* B15 K7 Lu2 O30 Sr1 in R32, rhombohedral: DFT-r2SCAN shear modulus G 19.3 GPa, tensile modulus 51.6 GPa, transverse contraction ratio 0.34, density 2.99 g/cm³, bulk modulus of elasticity 52.6 GPa, universal anisotropy factor A$_U$ 6.0
* CsAgBr2 in P4/nmm: r²SCAN+rVV10 shear modulus G 5.3 GPa, tensile modulus 14.6 GPa, transverse contraction ratio 0.38, density 4.80 g/cm³, bulk modulus of elasticity 19.7 GPa, universal anisotropy factor A$_U$ 7.0
* Ge1 Se2 Si1 Zr2 in P$\bar{4}$m2, tetragonal: DFT-r2SCAN shear modulus G 71.5 GPa, tensile modulus 175 GPa, transverse contraction ratio 0.23, density 6.44 g/cm³, bulk modulus of elasticity 102 GPa, universal anisotropy factor A$_U$ 1.1
* Ag3 As2 O8 Sc1 in C2/m, monoclinic: DFT-r2SCAN shear modulus G 18.5 GPa, tensile modulus 52.3 GPa, transverse contraction ratio 0.41, density 5.74 g/cm³, bulk modulus of elasticity 98.2 GPa, universal anisotropy factor A$_U$ 6.6
* Mg1 Sr3 in P4/mmm, tetragonal: DFT-r2SCAN shear modulus G 8.8 GPa, tensile modulus 22.0 GPa, transverse contraction ratio 0.25, density 2.54 g/cm³, bulk modulus of elasticity 14.8 GPa, universal anisotropy factor A$_U$ 0.92
* Al2 As2 O7 Sr1 in R32, rhombohedral: DFT-r2SCAN shear modulus G 27.5 GPa, tensile modulus 73.3 GPa, transverse contraction ratio 0.33, density 3.63 g/cm³, bulk modulus of elasticity 70.3 GPa, universal anisotropy factor A$_U$ 1.5
* Ag1 Mg3 Y3 Zn2 in P$\bar{6}$2m, hexagonal: DFT-r2SCAN shear modulus G 29.1 GPa, tensile modulus 75.1 GPa, transverse contraction ratio 0.29, density 4.65 g/cm³, bulk modulus of elasticity 59.9 GPa, universal anisotropy factor A$_U$ 2.4
* O6 Sr2 Ta1 V1 in I4/m, tetragonal: r²SCAN+U shear modulus G 95.9 GPa, tensile modulus 243 GPa, transverse contraction ratio 0.27, density 6.71 g/cm³, bulk modulus of elasticity 173 GPa, universal anisotropy factor A$_U$ 0.20
* Os1 P1 S1 in P2$_1$/c, monoclinic: DFT-r2SCAN shear modulus G 145 GPa, tensile modulus 353 GPa, transverse contraction ratio 0.21, density 9.23 g/cm³, bulk modulus of elasticity 206 GPa, universal anisotropy factor A$_U$ 0.38; vs measured: density = 9.24 g/cm³ (arsenopyrite type, 298 K, X-ray density)
* BaBr$_2$·2H$_2$O in C2/c, monoclinic: DFT-r2SCAN shear modulus G 13.4 GPa, tensile modulus 34.6 GPa, transverse contraction ratio 0.29, density 3.83 g/cm³, bulk modulus of elasticity 27.9 GPa, universal anisotropy factor A$_U$ 0.79; vs measured: density = 3.872 g/cm³
* Ba2 Ge2 Ir1 Rh1 in P$\bar{4}$m2, tetragonal: r²SCAN+rVV10 shear modulus G 21.7 GPa, tensile modulus 53.5 GPa, transverse contraction ratio 0.23, density 7.01 g/cm³, bulk modulus of elasticity 25.0 GPa, universal anisotropy factor A$_U$ 4.7
* Ba4 Mg1 Sr4 in I4/m, tetragonal: DFT-r2SCAN shear modulus G 5.2 GPa, tensile modulus 13.3 GPa, transverse contraction ratio 0.29, density 2.99 g/cm³, bulk modulus of elasticity 10.4 GPa, universal anisotropy factor A$_U$ 0.66